Computed values

r²SCAN run on amorphous In-Ga-Zn oxide (In:Ga:Zn = 1:4:1), Ga atom (bonded to 4 O at 1.82 to 1.89 Å) (the lower in coupling of 2 such), defect-free, quenched sample 3 (remark: such values missed their lab check; a learned potential made the glass) finished: ⁷¹Ga quadrupole coupling constant (C_Q) = -17.6 MHz, quadrupole asymmetry parameter η = 0.77
HSE06 on r²SCAN geometries run on amorphous Ga-Zn oxide (Ga:Zn = 1:2), Ga atom (bonded to 4 O; 3.53 Å from the defect) at an O vacancy (charge +2; the missing O was bonded to 1 Ga and 3 Zn; nearest metals Zn at 2.5 Å, Zn at 2.7 Å, Zn at 2.8 Å, Zn at 2.9 Å and Ga at 3.0 Å) (remark: such values missed their lab check; a learned potential made the glass; includes a lasting rearrangement of the glass; the sign means little, as η is near 1) finished: ⁷¹Ga quadrupole coupling constant (C_Q) = 18.3 MHz
LAK on r²SCAN geometries run on amorphous Ga-Zn-O with Ga:Zn = 5:1, Ga atom (bonded to 4 O; 3.26 Å from the defect) at interstitial H (charge -1; as H on metal; nearest metals Zn at 1.7 Å, Ga at 1.7 Å, Zn at 2.5 Å, Ga at 2.9 Å and Ga at 3.1 Å) (remark: such values missed their lab check; a learned potential made the glass; usually not the lowest form at this charge) finished: ⁷¹Ga quadrupole coupling constant (C_Q) = 14.0 MHz
r²SCAN run on amorphous Ga-Zn-O with Ga:Zn = 1:1, Ga atom (neighbours O at 1.81, 1.82 and 1.93 Å; H at 1.65 Å; nearest metal Zn at 3.00 Å; 1.65 Å from the defect) at an O vacancy holding two H (charge +2; as one H on metal and a hydroxyl; the missing O was bonded to 1 Ga and 2 Zn; nearest metals Ga at 1.7 Å, Zn at 2.1 Å, Zn at 2.1 Å, Zn at 2.9 Å and Zn at 3.8 Å) (remark: such values missed their lab check; a learned potential made the glass) finished: ⁷¹Ga quadrupole coupling constant (C_Q) = 14.6 MHz, quadrupole asymmetry parameter η = 0.76
LAK on r²SCAN geometries run on non-crystalline Ga2O3, Ga atom (bonded to 5 O; 3.68 Å from the defect) at interstitial H (charge -1; as H on metal; nearest metals Ga at 1.5 Å, Ga at 2.6 Å, Ga at 2.6 Å, Ga at 2.7 Å and Ga at 3.4 Å) (remark: such values missed their lab check; a learned potential made the glass; usually not the lowest form at this charge) finished: ⁷¹Ga quadrupole coupling constant (C_Q) = -12.7 MHz
LAK on r²SCAN geometries run on amorphous In-Ga-O with In:Ga = 1:5, Ga atom (bonded to 4 O; 3.35 Å from the defect) at interstitial H (charge -1; as a hydroxyl; nearest metals Ga at 2.6 Å, In at 2.7 Å, Ga at 2.8 Å, Ga at 2.9 Å and Ga at 3.2 Å) (remark: such values missed their lab check; a learned potential made the glass; metals trap two of the electrons, and in HSE06 such forms are almost never as stable as charge +1; includes a lasting rearrangement of the glass; the sign means little, as η is near 1) finished: ⁷¹Ga quadrupole coupling constant (C_Q) = 15.2 MHz
r²SCAN run on amorphous In-Ga-O with In:Ga = 2:1, Ga atom (with a share of the trapped electrons; neighbours O at 1.82, 1.95 and 2.02 Å; nearest metal Ga at 2.49 Å; 2.31 Å from the defect) at an O vacancy holding one H (charge -1; as H on metal; the missing O was bonded to 2 In and 2 Ga; nearest metals In at 1.9 Å, Ga at 2.1 Å, In at 2.2 Å, Ga at 2.3 Å and Ga at 3.4 Å) (remark: such values missed their lab check; a learned potential made the glass; it may ionize in a larger cell; metals trap two of the electrons, and in HSE06 such forms are almost never as stable as charge +1; includes a lasting rearrangement of the glass; the sign means little, as η is near 1) finished: ⁷¹Ga quadrupole coupling constant (C_Q) = 25.6 MHz, quadrupole asymmetry parameter η = 0.88
LAK on r²SCAN geometries run on amorphous In-Ga-O with In:Ga = 1:2, Ga atom (bonded to 5 O; 2.98 Å from the defect) at interstitial H (charge +1; as a hydroxyl; nearest metals Ga at 2.3 Å, Ga at 2.5 Å, Ga at 2.6 Å, In at 2.8 Å and In at 2.9 Å) (remark: such values missed their lab check; a learned potential made the glass) finished: ⁷¹Ga quadrupole coupling constant (C_Q) = 14.8 MHz
HSE06 on r²SCAN geometries run on amorphous InGaZnO_x (In/Ga/Zn molar ratio 5/1/3), Ga atom (bonded to 5 O; 3.05 Å from the defect) at interstitial H (charge -1; as a hydroxyl; nearest metals Zn at 2.5 Å, Zn at 2.8 Å, In at 2.8 Å, In at 2.8 Å and Zn at 2.8 Å) (remark: such values missed their lab check; a learned potential made the glass; it may ionize in a larger cell; metals trap two of the electrons, and in HSE06 such forms are almost never as stable as charge +1; includes a lasting rearrangement of the glass) finished: ⁷¹Ga quadrupole coupling constant (C_Q) = -14.4 MHz
LAK on r²SCAN geometries run on amorphous InGaZnO_x (In/Ga/Zn molar ratio 1/2/1), Ga atom (bonded to 4 O; 2.57 Å from the defect) at an O vacancy holding one H (charge +1; as H on metal; the missing O was bonded to 1 In and 2 Ga; nearest metals Ga at 1.6 Å, Ga at 2.8 Å, In at 2.8 Å, In at 2.9 Å and Zn at 3.2 Å) (remark: such values missed their lab check; a learned potential made the glass) finished: ⁷¹Ga quadrupole coupling constant (C_Q) = 26.4 MHz
r²SCAN run on amorphous InGaZnO_x (In/Ga/Zn molar ratio 1/1/2), Ga atom (bonded to 4 O; 2.55 Å from the defect) at interstitial H (charge -1; as H on metal; nearest metals Zn at 1.6 Å, In at 1.9 Å, Ga at 2.5 Å, Ga at 3.0 Å and Ga at 3.4 Å) (remark: such values missed their lab check; a learned potential made the glass; usually not the lowest form at this charge; includes a lasting rearrangement of the glass) finished: ⁷¹Ga quadrupole coupling constant (C_Q) = -13.3 MHz, quadrupole asymmetry parameter η = 0.40
HSE06 on r²SCAN geometries run on reduced-density amorphous InGaZnO4 (ρ = 5.24 g cm⁻³), Ga atom (bonded to 4 O; 2.24 Å from the defect) at an O vacancy holding one H (charge -1; as H on metal; the missing O was bonded to 1 In, 1 Ga and 1 Zn; nearest metals Ga at 1.5 Å, Zn at 1.7 Å, In at 2.3 Å, Zn at 3.0 Å and Zn at 3.3 Å) (remark: such values missed their lab check; a learned potential made the glass; it may ionize in a larger cell; metals trap two of the electrons, and in HSE06 such forms are almost never as stable as charge +1) finished: ⁷¹Ga quadrupole coupling constant (C_Q) = 13.3 MHz
LAK on r²SCAN geometries run on amorphous InGaZnO_x (In/Ga/Zn molar ratio 1/3/2), Ga atom (bonded to 4 O; 3.13 Å from the defect) at an O vacancy holding two H (charge +2; as one H on metal and a hydroxyl; the missing O was bonded to 1 Ga and 3 Zn; nearest metals Zn at 1.8 Å, Zn at 1.9 Å, Ga at 2.2 Å, Zn at 2.9 Å and Ga at 3.3 Å) (remark: such values missed their lab check; a learned potential made the glass) finished: ⁷¹Ga quadrupole coupling constant (C_Q) = -19.9 MHz
HSE06 on r²SCAN geometries run on amorphous In-Ga oxide (In:Ga = 3:1), Ga atom (bonded to 5 O; 3.46 Å from the defect) at an O vacancy with one H 3.2 Å away (charge -1; as H on metal; the missing O was bonded to 4 In; the metals nearest to the vacant site are In at 1.8 Å, In at 1.8 Å, In at 2.4 Å, In at 3.8 Å and In at 3.8 Å) (remark: such values missed their lab check; a learned potential made the glass; metals trap two of the electrons, and in HSE06 such forms are almost never as stable as charge +1) finished: ⁷¹Ga quadrupole coupling constant (C_Q) = 20.7 MHz
LAK on r²SCAN geometries run on amorphous Ga-Zn-O with Ga:Zn = 2:1, Ga atom (bonded to 4 O and 1 H; to 5 O without the defect; 1.75 Å from the defect) at an O vacancy holding two H (charge +2; as one H on metal and a hydroxyl; the missing O was bonded to 2 Ga and 1 Zn; nearest metals Ga at 1.8 Å, Ga at 1.9 Å, Zn at 3.2 Å, Ga at 3.4 Å and Ga at 3.5 Å) (remark: such values missed their lab check; a learned potential made the glass) finished: ⁷¹Ga quadrupole coupling constant (C_Q) = 16.8 MHz
r²SCAN run on amorphous In-Ga-O with In:Ga = 1:1, Ga atom (bonded to 4 O; 3.56 Å from the defect) at interstitial H (charge -1; as H on metal; nearest metals Ga at 1.5 Å, In at 2.3 Å, Ga at 3.2 Å, In at 3.3 Å and Ga at 3.3 Å) (remark: such values missed their lab check; a learned potential made the glass; usually not the lowest form at this charge) finished: ⁷¹Ga quadrupole coupling constant (C_Q) = 34.4 MHz, quadrupole asymmetry parameter η = 0.35